CoIrAl2O8 (space group Immm) | r²SCAN | νH: 0.275 | vL (polycrystal): 8.027 km/s | transverse wave speed cT in a polycrystalline solid: 4.474 km/s | Debye characteristic temperature from elastic data: 705.5 K
Pd₄W₃HfSi₄ (space group Pm) | HSE | mean density of states in a window of roughly ±0.4 eV centred on EF: 0.327 states/eV per atom
RuIrO4 (space group Cmmm), neutral O vacancy (next to 2 Ir and 1 Ru), 24-atom cell | N12 | mean density of states in a window of roughly ±0.4 eV centred on EF: 0.572 states/eV per atom
Mo₂WGe₃Si₃ (space group Cm) | HSE12s | mean density of states in a window of roughly ±0.4 eV centred on EF: 0.083 states/eV per atom
BiCu₂Ba₂S₅(010) slab (space group C2/m), film 8.1 angstroms in thickness | PET-MAD-S 1.6 (machine-learned potential) | surface energy: 0.52 J/m^2
Ti2C (space group P-3m1), neutral C vacancy, 27-atom cell, Ti-rich | r2SCAN+rVV10 | defect formation enthalpy ΔHf: 0.62 eV
USbTe (space group P4/nmm), neutral Te vacancy, 24-atom cell, from the pure elements | PET-OMat-S (machine-learned potential) | defect formation enthalpy ΔHf: 3.30 eV
Nb₂ZrHfN₄(112̄0) slab (space group P3m1), film 6.1 angstroms in thickness | GGA-PBEsol | E_vac − EF: 3.89 eV
PtSn2 (space group P21/c), (010) surface, 13.1 Å film | r²SCAN | surface energy: 0.85 J/m^2
VTiMnSe₄ (space group P1), Cd_{Ti}, 1 in every 4 substituted | HSE | calculated width of the largest electronic gap close to EF: 1.222 eV | calculated energy separation between the highest filled and lowest empty states: 1.222 eV | net μ_spin per cell: 0.000 Bohr magnetons | largest single-site spin moment (m_max): 4.590 Bohr magnetons
IrTa₄C₂ (space group Cmcm), Ta_{Ir} (q = 0), cell size N_atoms = 42 | r²SCAN | mean density of states in a window of roughly ±0.4 eV centred on EF: 0.434 states/eV per atom
GaInSb₂(110) slab (space group Pmc2₁), film 11.6 angstroms in thickness | SCAN+rVV10 | E_vac − E_CBM: 4.05 eV